We ran MACE-MPA-0 (machine-learned potential) on TiCu$_2$Al (P4mm, no. 99) and found that its shear modulus (Hill average) is 51.41 GPa, its Young's modulus (Hill average) is 135.9 GPa, its elastic constant C11 is 157.3 GPa, its elastic constant C12 is 106.0 GPa, its elastic constant C13 is 115.0 GPa and its elastic constant C33 is 156.5 GPa.